We ran r2SCAN+rVV10, from the optical spectrum on SrZnH (Pnma) and found that its conduction-electron plasma energy is 3.17 eV.